First-principles data

Calculations on an In-on-Hf substitution (In(Hf)) in baddeleyite-type hafnium oxide (net spin 1 μB at charge 0 and 0 μB at charge -1) with DD-r2SCAN (remark: the same atoms are lower as another defect; such barriers missed their lab check, and real ones can be far lower) yield an electron capture barrier Eb (classical, CCD, initial charge state q = 0) of 2.30 eV.